compound, space group, theory, remark, formation energy [eV/atom]
KCuO, I4/mmm, MACE-MPA-0 (machine-learned potential), -, -1.09
TiTa₂C₃, Immm, r2SCAN, -, -0.90
La6As3P, Cm, r2SCAN, -, -1.41
Lu₆TeS₁₂, R3̄, HSE06, doubtful: it includes the strain energy of another functional's geometry, -1.64
LiSrN, P4₂/mmc, PET-OMat-S (machine-learned potential), -, -0.54
Cd₃AsBr₃, Pm, r²SCAN+D3(BJ), doubtful: it includes the strain energy of another functional's geometry, -0.79
KRhS2, P-3m1, r2SCAN, -, -0.96
Mg₄Te₃Se, Pmm2, r2SCAN, -, -1.15
Sr₂CaInN₃, P4/mmm, r2SCAN, -, -0.56
Mg₂HgZnS₄, R3m, PET-MAD-S 1.6 (machine-learned potential), -, -1.13
LaFe₂C₂, I4/mmm, HSE06, -, 0.32
SnCdHg₃S₅, R3m, PBEsol, -, -0.27
AuGaSSe, P6₃mc, r²SCAN+D3(BJ)-ATM, -, -0.14
MnCd3O4, Pmmm, HSE06, not the ground state, -1.23
Hg₄STe₃, R3m, PBEsol, -, -0.13
YIrAl, P6̄2m, vdW-DF-C09, -, -0.92
Al₆AsP₃Sb₂, P1, LDA, doubtful: it includes the strain energy of another functional's geometry, -0.40
CdBeSSe, P3m1, r2SCAN, -, -0.83
Ta2PtGa3, R-3m, PBEsol, -, -0.39
TaVGe₂Si₂, Amm2, LDA, -, -0.31
AgCu₂Al₂, P3m1, PET-MAD-S 1.6 (machine-learned potential), -, -0.10
Ca2Cu3Ga, Cm, PBEsol+D3(BJ), doubtful: it includes the strain energy of another functional's geometry, -0.18
VCuAu₂, I4̄m2, PBEsol, not the ground state, 0.07
PdAg2, P-3m1, revTPSS, doubtful: it includes the strain energy of another functional's geometry, -0.04
V₂MoSi₂, P4/mbm, PBEsol, -, -0.49
GaIn₃As₄, P2/m, HSE06, -, -0.02
K₂SiF₂Cl₄, C2/m, BLYP, doubtful: it includes the strain energy of another functional's geometry, -2.04
Hf₂TaAu, P4/mmm, r2SCAN, -, -0.25
MoFe2ScN, P4/mmm, LDA, not the ground state; doubtful: it includes the strain energy of another functional's geometry, -0.43
KRb2TlCl6, R-3, PET-OMat-S (machine-learned potential), -, -1.65
Ta₂WMo, Fm3̄m, PBEsol, -, -0.14
Pt₃Sb, P6₃/mmc, r2SCAN, -, -0.09